lead zirconium tin oxide (Pb2ZrSnO6) (R3, #146) / BEEF-vdW / formation enthalpy: -2.0 eV per atom
Zr2Sn intermetallic (I4/mcm, #140), (101) slab, 8.7 Å thick layer / hybrid DFT (HSE06) / electronic density of states near the Fermi level (within about 0.2 eV): 0.537 states/eV per atom
titanium zinc oxide (Ti3ZnO) (Cmcm, #63), V_O[0] center, 30-atom host supercell / BEEF-vdW / electronic density of states near the Fermi level (within about 0.4 eV): 0.867 states/eV per atom
chromyl fluoride (CrO2F2) (P21/c, #14), Se_O center (site 1 of 2), 1-in-16 replacement / rVV10 (remark: doubtful: a label or description may not fit the structure that was computed) / theoretical widest gap in the density of states around EF: 0.968 eV / theoretical ε(lowest unoccupied) − ε(highest occupied): 0.903 eV
PbSnSSe (P21/m, #11) / hybrid DFT (HSE06) (remark: doubtful: the cell's symmetry or starting geometry may have kept it from a lower structure) / theoretical widest gap in the density of states around EF: 0.909 eV / theoretical ε(lowest unoccupied) − ε(highest occupied): 0.909 eV
lithium platinum bromide (Li2PtBr6) (P-31m, #162), two-dimensional (2D) nanosheet, 3L / r2SCAN+D3(BJ) / VBM depth below vacuum: 7.2 eV
FeSb2O6, (100) film, about 9 Å thick / DFT-PBEsol / cell length a: 4.697 angstrom / cell length b: 9.448 angstrom / ⟨dNN⟩: 1.967 angstrom / vertical height h between the lowest and highest atoms: 8.959 angstrom
mcbirneyite (copper(II) orthovanadate), Co_V center, 1-in-4 replacement / PBEsol+DMFT (remark: doubtful: differences from other cells or methods may come from unequal k-meshes, smearings or other settings) / maximum short-time (τ = 0) d-shell moment: 1.510 Bohr magnetons
beta′-MoO3 (P21/c), Se substituting for Mo (site 2 of 2), 1 in 8 / DD-r2SCANH / theoretical widest gap in the density of states around EF: 3.638 eV / theoretical ε(lowest unoccupied) − ε(highest occupied): 3.638 eV [measured: undoped MoO3 (Pnma): band gap 2.9 eV (crystalline)]
strontium rhodium boride (Sr3Rh8B6) (Fmmm, #69) / hybrid DFT (HSE06) / electronic density of states near the Fermi level (within about 0.4 eV): 0.208 states/eV per atom
BaNiCu2 (R-3m), Pd substituting for Cu, 1 in 16 / DFT (r2SCAN) / electronic density of states near the Fermi level (within about 0.4 eV): 0.589 states/eV per atom
TaZn2 intermetallic (P63/mmc, #194), In_Zn center (6-fold site), 1-in-24 replacement / DFT (r2SCAN) / electronic density of states near the Fermi level (within about 0.4 eV): 0.462 states/eV per atom
scandium lead zirconium oxide (Sc2PbZrO6) (R3, #146), Pb_i[0] center, 30-atom host supercell / HSE12s / theoretical widest gap in the density of states around EF: 1.069 eV / theoretical ε(lowest unoccupied) − ε(highest occupied): 0.711 eV
BaZnGa intermetallic (Pnma, #62) / DFT (LDA) / theoretical VBM–CBM gap: 0.0 eV
TaW2Mo4 intermetallic (I4mm, #107), (110) slab, 11.1 Å thick layer / DFT-PBEsol / E_surf: 3.3 J/m²
Cu2Al5 intermetallic (R-3m, #166), Al_Cu[0] center, 49-atom host supercell / MS-PBEl / electronic density of states near the Fermi level (within about 0.4 eV): 0.341 states/eV per atom
rubidium copper hafnium telluride (Rb2Cu2HfTe4) (C2/m, #12), As_Te center (3-fold site), 4.17% As-doped / DFT (r2SCAN) / cell length a: 15.70 angstrom / cell length b: 4.196 angstrom / cell parameter along the c axis: 8.577 angstrom / average distance from the impurity site to the 3 nearest atoms: 2.544 angstrom / volume change per atom: -0.587 %
rubidium hexabromotellurate (Rb2TeBr6) (I4/m, #87), Se_Br center (1-fold site), 1-in-24 replacement / PET-OMat-S (machine-learned potential) / substitution energy E_sub: 1.9 eV
NiAl2Ru2 intermetallic (P4/m, #83) / DFT (r2SCAN) / atomic volume: 13 Å³ per atom
SrLa2Ag intermetallic (P4mm, #99), Na_Sr center, 1-in-8 replacement / PET-OMAD-S (machine-learned potential) (remark: doubtful: it relaxed to a cell whose proportions differ from the given one's by over 8%) / substitution energy E_sub: 0.4 eV
TeSO4 (Ima2, #46) / MACE-MPA-0 (machine-learned potential) / bulk modulus B0: 34 GPa
CoCu3Al4 intermetallic (P4/mmm, #123), (110) slab, 8.2 Å thick layer / DFT (r2SCAN) / electronic density of states near the Fermi level (within about 0.2 eV): 0.276 states/eV per atom / spin polarization P close to the Fermi level: 4.43 % / maximum spin magnetic moment on a single atom: 1.261 Bohr magnetons
cesium bismuth chloride (Cs2BiCl5) (I4mm, #107) / hybrid DFT (HSE06) / theoretical widest gap in the density of states around EF: 4.396 eV / theoretical ε(lowest unoccupied) − ε(highest occupied): 4.396 eV
Rh2AgSn4 intermetallic (R-3m, #166) / DFT (r2SCAN) / formation enthalpy: -0.3 eV per atom